First-principles data

At the r²SCAN level, Mo5Ti3 (P4/mmm) (+1.2% biaxial strain in the (110) plane) shows an a of 3.140 Å, a lattice parameter c of 12.86 Å, a mass density of 8.169 g/cm³, a ⟨d_NN⟩ of 2.677 Å, a minimum first-shell distance around Ti of 2.703 Å and a longest Ti bond length in the first coordination shell of 3.172 Å.

According to PBEsol, Pd3CuIr4 (Fmm2) (on the lattice of Ir4CuNi3) has a calculated electronic band gap of 0.0 eV.